DFT results

KPd2Br5 in C2/c / r²SCAN+rVV10 / crystallographic density D_x 4.81 g/cm^3 / energy relative to competing phases 67 meV atom⁻¹ / cohesive energy E_c 2.89 eV atom⁻¹
K2SbAs3Te2 in P2_1/m / r²SCAN+rVV10 / crystallographic density D_x 4.26 g/cm^3 / energy relative to competing phases 29 meV atom⁻¹ / cohesive energy E_c 2.87 eV atom⁻¹